clean Ru(0001), RuO4 adsorbed on a full inhibitor layer of acetic acid (bound by AcOH → C2H3O2* + ½ H2; 7.6 per nm²), surface cell area 1.57 nm², p = 10 Pa by transition-state theory on optB88-vdW//r2SCAN+rVV10 (remark: not checked against measurements; each molecule is taken to wait as the bound ion; the adsorbed precursor is ionized, so this holds only at about one per cell; with estimated vibrations) -> log10 θeq of the intact molecule at 250 °C, neglecting reactions -1.0
a-SiO2 with an OH site density of 4.1 sites/nm², tetraisopropoxohafnium adsorbed on a full inhibitor layer of bis(dimethylamino)dimethylsilane (bound by SiMe2(NMe2)2 + H* → SiC4H12N* + C2H7N; 2.1 per nm²), surface cell area 1.45 nm², p = 10 Pa by transition-state theory on ωB97M-V//r2SCAN+rVV10 (remark: not checked against measurements; one patch of a glass that a learned potential made; the slab has a lower form; with estimated vibrations) -> log10 θeq of the intact molecule at 250 °C, neglecting reactions -6.4
clean W(110), HfCl4 adsorbed on a full inhibitor layer of CF3COOH (bound by CF3COOH → C2OF3* + O* + ½ H2; 3.4 per nm²), surface cell area 1.48 nm², p = 10 Pa by transition-state theory on r2SCAN+rVV10 (remark: not checked against measurements; with estimated vibrations) -> log10 θeq of the intact molecule at 250 °C, neglecting reactions -2.6
a-Al2O3 with an OH site density of 7.2 sites/nm², MoCl5 adsorbed on a full inhibitor layer of acetic acid (bound by AcOH + OH* → C2H3O2* + H2O; 5.4 per nm²), less one molecule per cell,, surface cell area 1.11 nm², p = 10 Pa by transition-state theory on r2SCAN+rVV10 (remark: not checked against measurements; one patch of a glass that a learned potential made; the reference layer relaxed to a lower form; the slab has a lower form; with estimated vibrations) -> log10 θeq of the intact molecule at 400 °C, neglecting reactions -6.7
OH/NH-covered β-Si3N4(0001), with 6.0 OH nm⁻² and 6.0 NH nm⁻², bis(tert-butylimido)bis(dimethylamido)molybdenum adsorbed, surface cell area 1.50 nm², p = 10 Pa by transition-state theory on optB88-vdW//r2SCAN+rVV10 (remark: not checked against measurements; the slab has a lower form) -> log10 θeq of the intact molecule at 250 °C, neglecting reactions -4.3